{"formula": "NiSiAsP2", "sg": "#8", "xc": "r2SCAN meta-GGA", "electron occupation of the 3d subshell per nickel atom": 8.8, "Ni 3d-band center vs. E_F (occupied states) [eV]": -3.19, "electron occupation of the 3p subshell per silicon atom": 2.6, "Si 3p-band center vs. E_F (occupied states) [eV]": -5.01, "electron occupation of the 4s subshell per arsenic atom": 1.6, "As 4s-band center vs. E_F (occupied states) [eV]": -11.92}
{"formula": "SrPt4In6", "sg": "#121", "xc": "r2SCAN meta-GGA", "electron occupation of the 5d subshell per platinum atom": 9.0, "Pt 5d-band center vs. E_F (occupied states) [eV]": -3.30, "electron occupation of the 5s subshell per indium atom": 1.2, "In 5s-band center vs. E_F (occupied states) [eV]": -5.47, "electron occupation of the 5p subshell per indium atom": 2.0, "In 5p-band center vs. E_F (occupied states) [eV]": -3.05}
{"formula": "K3Ge(OH)S3·H2O", "sg": "#2", "xc": "r2SCAN meta-GGA", "electron occupation of the 2p subshell per oxygen atom": 5.0, "occupied O 2p band centre relative to the VBM [eV]": -4.42, "electron occupation of the 1s subshell per hydrogen atom": 0.4, "occupied H 1s band centre relative to the VBM [eV]": -7.21, "electron occupation of the 3p subshell per sulfur atom": 4.9, "occupied S 3p band centre relative to the VBM [eV]": -1.03}
{"formula": "Sc2AgIn", "sg": "P4/mmm", "xc": "r2SCAN meta-GGA", "electron occupation of the 5p subshell per indium atom": 2.6, "In 5p-band center vs. E_F (occupied states) [eV]": -2.47}